First-principles data

compound, system, theory, remark, zero-point correction to the activation barrier (from the adsorbed state) [eV], zero-point correction to the transition-state energy (relative to the separated reactants) [eV]
"OH-terminated α-cristobalite SiO₂(101), 4.9 single SiOH/nm²", "reaction O-WCl4* + H2O + H2O → O-WCl3(OH)* + HCl + H2O (co-reactant's ligand exchange; following O-H* + WCl5 → O-WCl4* + HCl; the grafted W is bonded to one O and one OH of the surface), 1.63 nm² supercell", r2SCAN+rVV10, the saddle may be that of another motion, -0.17, 0.03